HSE06 hybrid DFT run on orthorhombic WGeSi (space group Cmmm) finished: energy of formation = -0.1 eV per atom
RPA@r²SCAN run on tetragonal KTlS2 (space group I4/mcm) finished: energy of formation = -0.8 eV per atom
PET-OMAD-S (machine-learned potential) run on InGa3PAs3 (space group P3m1) finished: energy of formation = -0.3 eV per atom
optB88-vdW run on tetragonal In2PtAg (space group P4/mmm) finished: energy of formation = -0.2 eV per atom
PET-MAD-S 1.6 (machine-learned potential) run on tetragonal Ga4NPAs2 (space group P-42m) finished: energy of formation = -0.3 eV per atom
DFT-LDA run on triclinic ordered CsVTe0.5S0.5Se2 (space group P1) (remark: doubtful: it includes the strain energy of another functional's geometry) finished: energy of formation = -0.8 eV per atom
SCAN+rVV10 run on Ta5NbC2N4 (space group Amm2) (remark: doubtful: it includes the strain energy of another functional's geometry) finished: energy of formation = -1.0 eV per atom
r²SCAN-L run on cubic Mg4Sc3Ag (space group Im-3m) finished: energy of formation = 0.0 eV per atom
SCAN+rVV10 run on hexagonal MgSnS2 (space group P63mc) finished: energy of formation = -1.0 eV per atom
MS2 run on cubic ScHfRh2 (space group Fm-3m) finished: energy of formation = -0.9 eV per atom
optB86b-vdW run on monoclinic SnGe4O9 (space group C2) finished: energy of formation = -1.7 eV per atom
r2SCAN meta-GGA run on orthorhombic Fr2CaTe2 (space group Ibam) finished: energy of formation = -1.5 eV per atom
DFT (PBEsol) run on tetragonal YPd5Sn (space group P4/mmm) finished: energy of formation = -0.7 eV per atom
r2SCAN meta-GGA run on tetragonal LaMn2Si2 (space group I4/mmm) (remark: doubtful) finished: energy of formation = -0.5 eV per atom
PET-OMat-S (machine-learned potential) run on MgTiPtZn (space group F-43m) finished: energy of formation = -0.6 eV per atom
r2SCAN meta-GGA run on monoclinic GdNbO4 (space group P2/c) finished: energy of formation = -3.4 eV per atom